We ran DD-PBE0 on diffusion of the O self-interstitial along the (011) twin boundary in monoclinic HfO2 (charge -2) (remark: the same calculation in r2SCAN missed its lab check; no finite-size charge correction; the two grains differ in potential) and found that its migration barrier along [100] is 1.09 eV, its in-plane diffusion barrier normal to [100] is 1.09 eV and its minimum migration barrier over directions, relative to the bulk value is 0.86 eV. When substitutional F on the O site complexed with substitutional Y on the Ge site in alpha-quartz GeO2 [P3121, No. 152] (charge +1, spin 1/2, about C1 symmetry, nucleus: O with 1 Ge at 1.71 Å and 1 Y at 2.05 Å, 2.85 Å from the atom with the most spin) is calculated with r2SCAN on HSE06 geometries, the nuclear quadrupole coupling constant of ¹⁷O is -5.37 MHz and the integrated spin magnetization in the atom's Voronoi volume is 0.061 electrons. When substitutional Mg on the Si site complexed with Li in an interstitial position in α-quartz SiO2 [P3221, No. 154] (charge +1, spin 1, about C2 symmetry, nucleus: O with 1 Si at 1.68 Å and 1 Mg at 1.96 Å, with the most spin, mean of 2 alike) is calculated with DD-PBE0 on HSE06 geometries (remark: the ground state is unsure), the isotropic hyperfine interaction with the oxygen-17 nucleus is -27.8 MHz, the A_dip(¹⁷O) (A∥ = A_iso + 2A_dip) is -68.2 MHz, the nuclear quadrupole coupling constant of ¹⁷O is -15.7 MHz and the integrated spin magnetization in the atom's Voronoi volume is 0.924 electrons. When the band of the up-and-down vibration of H bonded to three Mo (mixed with the in-plane vibration of H bonded to three Mo; one mode per cell) at the reacting site before the step Me* + H* → CH4 (earlier: CH4 dissociates at a bond to H) on bare Mo(110) (1.1 nm² cell) is calculated with r2SCAN+rVV10 (remark: not checked against measurements), the absolute IR intensity A per cell (E-field perpendicular to the surface) is 0.4 km/mol. We ran harmonic transition-state theory on rev-vdW-DF2 on the reaction Sc(Me-amd)Cp2* → Sc(CH3NC(CH3)NCH2)Cp2* + H* on Al/Sc-terminated Al3Sc(111) precovered with 2.5 CH3CH(CH2)CH3 per nm² (2.03 nm² cell, Me-amd: N,N'-dimethylacetamidinate) (remark: this method missed its lab check on clean surfaces' barriers; may be too fast, as any rise to the separated fragments isn't counted) and found that its log10 of the rate constant of the forward reaction in s⁻¹ at 200 °C is -0.2, its log10 of the rate constant of the forward reaction in s⁻¹ at 300 °C is 2.0 and its log10 of the rate constant of the forward reaction in s⁻¹ at 400 °C is 3.6. We ran r2SCAN on vacancy-assisted K migration in ZrC [Fm-3m, No. 225] (substituting for Zr, as a complex with a vacant Zr site) (remark: not checked against measurements) and found that its solute–vacancy binding energy (positive = attractive) is 4.14 eV. We ran r2SCAN ΔSCF on r2SCAN+rVV10 geometries on a C atom (in C7H9Mn; bonded to 3 C and Mn) of the adsorbed product of the step Si-H* + Mn(EtCp)2 → Si-Mn(EtCp)* + EtCpH on Si(100)-(2×1), with one H on each dimer atom (coverage 0.85 per nm²) (remark: not checked against measurements; the free molecule's spin state is unsure; the product may have lower forms) and found that its C 1s core-level shift with respect to C bound to 4 H atoms in gaseous CH4 is -1.26 eV, its initial-state contribution to the C 1s core-level shift relative to C bonded to 4 H in gas-phase CH4 is 1.70 eV and its screening contribution to the C 1s binding energy shift with respect to C bound to 4 H atoms in gaseous CH4 is -2.96 eV. We ran PBEsol on HSE06 geometries on Li on Al's site next to Sc on Al's site in wurtzite AlN [P63mc] (charge +1, spin 3/2, about Cs symmetry, nucleus: Sc with 4 N at 2.03 to 2.08 Å, part of the defect, 3.02 Å from the atom with the most spin) (remark: transition-metal guests' couplings missed their lab check) and found that its isotropic ⁴⁵Sc hyperfine coupling constant A_iso is 1.32 MHz and its axial anisotropic part b of the scandium-45 hyperfine tensor (A∥ = a + 2b) is 2.27 MHz.